ωB97M-V/C-PCM//B3LYP-D4 predicts that the aqueous reaction NH2OH + H16OSi10 (SMILES O[Si]12[SiH2][SiH]3[SiH2][SiH]([SiH2][SiH]([SiH2]3)[SiH2]1)[SiH2]2) → H19NO2Si10 (SMILES NO[Si]1(O)[SiH2][SiH]2[SiH2][SiH]([SiH3])[SiH2][SiH]([SiH2]2)[SiH2]1) (undissociated molecules at 1 mol/L in pure water, no explicit solvent) (remark: checked against only a few measurements) has a ΔG of reaction (25 °C) of -48.7 kJ mol⁻¹.